According to r2SCAN+rVV10, with independent particles, monoclinic SrBi2O4 (C2/m, No. 12) (gap: own, wavelength: 193, period: 100, width: 30, height: 150) has a 193 nm refractive index (RI) of the film of 2.01 and a thin-film extinction coefficient (k) at λ = 193 nm of 1.21.
At the Meep, on r2SCAN level, cubic ReNi7 (Fm-3m, No. 225) shows a wire-grid PER at 193 nm of 18.4 dB and a wire grid polarizer transmission (193 nm) of 28 %.
According to r2SCAN, Ba2ZnGe2O7 (P-421m) has a shear modulus of elasticity of 36 GPa and a modulus of elasticity of 94 GPa.
At the r2SCAN level, D-type erbium disilicate shows an E_f of -3.54 eV per atom.
According to r2SCAN+U, tetragonal MgNi2F6 (P4_2/mnm, No. 136) has a largest local moment of 1.75 μ_B, a saturation magnetisation μ_0M_s of 0.00 T and a magnetic energy difference ΔE = E_other − E_FM (lowest-energy other order) of -8 meV per magnetic atom.
At the r2SCAN+rVV10 level, a (11-23)-oriented rhombohedral ordered Mg0.8Zn0.2Se surface (R3m, No. 160) shows a surface energy σ of 0.73 J/m^2.
According to r2SCAN+U with the gap of HSE06, with independent particles, zircon gadolinium vanadate (gap: HSE06, wavelength: 220, period: 100, width: 30, height: 150) has a 220 nm refractive index (RI) of the film of 2.72 and a thin-film extinction coefficient (k) at λ = 220 nm of 0.89.
At the r2SCAN level, the (10-11) surface of Ti2CAs (P63/mmc) shows a surface energy σ of 1.72 J/m^2.